DFT results

Within RPBE//r2SCAN+rVV10, a neutral Bi atom on Si's site in clean Sb-terminated Si(001)-(2×1) (2.36 nm² cell) (remark: r2SCAN+rVV10 missed its lab check) is found to have an E(layer 3, between dimer rows) − E(layer 9) of -0.22 eV, a layer-9-to-layer-4 segregation energy, inter-row position, negative values favour segregation of -0.15 eV and an E$_{seg}$, 9th → 6th layer (negative if favorable) of -0.03 eV.
A neutral Sn atom on C's site in clean diamond(001)-2×1 slab (1.01 nm² cell) was studied in ωB97M-V//r2SCAN+rVV10 (remark: r2SCAN+rVV10 missed its lab check; includes a rearrangement of the surface; its electronic state is in doubt), where its E(layer 3, between dimer rows) − E(layer 9) equals -4.38 eV, its layer-9-to-layer-4 segregation energy, inter-row position, negative values favour segregation equals -3.16 eV, its fourth-layer segregation energy under a dimer row, referenced to the ninth layer, negative if favourable equals 2.26 eV and its E$_{seg}$, 9th → 6th layer (negative if favorable) equals -0.17 eV.